According to rev-vdW-DF2, CHOH/Al3Ti(110) (Al-terminated) (remark: this method missed its lab check) has a ΔEf (vs. CH4(g), H2O(g), H2(g)) of 1.83 eV.

At the r2SCAN+rVV10//rev-vdW-DF2 level, atomic P adsorbed on Ir(211) (remark: the same calculation in rev-vdW-DF2 missed its lab check) shows a formation energy referenced to gas-phase PH3 and H2 of -3.07 eV.